Calculated properties

compound & space group & case & method & remark & result \\
\hline
alpha-SnO & P4/nmm & isolated sheet, thickness of 4 layers & r2SCAN+rVV10 & - & cleavage energy E$_{cl}$ 0.53 J m-2 \\
Ti$_4$NbN$_5$(001) slab & Immm & film thickness 15.2 Å & GGA-PBE & - & WF 3.04 eV \\
Ga$_2$SeS & C2/m & isolated sheet, thickness of 2 layers & HSE06@PBE & - & calculated bandgap energy 2.60 eV \\
Pb3ZrTi2O9 & Cmm2 & neutral Zr-on-Ti antisite, 30-atom cell, from the pure elements & GGA-PBEsol & doubtful: it includes the strain energy of another functional's geometry & formation energy -0.88 eV \\